compound; system; theory; remark; W 4f7/2 BE (vs. EF, one-point calibration to experiment) [eV]; binding energy offset of the tungsten 4f7/2 photoemission peak from the substrate's own peak [eV]
bare W(110); "surface W atom (bonded to 10 W, and to I of the adsorbate; level with the adsorbate-free surface's top heavy atom; one of 4 alike) beside reacted SiH2I2 (split into SiH2 (on W) and 2 × I (on W)), coverage 0.88 per nm²"; PBEsol ΔSCF on r²SCAN+rVV10 geometries; "its lab check passed, but had no case like this; other products may be lower"; 31.20; -0.19